DFT results

Cr7Ge (Pm-3); r2SCAN; ΔH_f 0.26 eV atom⁻¹
Cu2IrCoHf2Sc2 (P-4m2); optPBE-vdW (remark: doubtful: it includes the strain energy of another functional's geometry); ΔH_f -0.49 eV atom⁻¹
Al3Ta (Fm-3m); r2SCAN; ΔH_f 0.23 eV atom⁻¹; vs measured: Al3Ta (I4/mmm): formation enthalpy -95.3 kJ/mol (298 K, Knudsen effusion mass spectrometry)
Ni2CoMgB (P4/mmm); HSE06; ΔH_f -0.11 eV atom⁻¹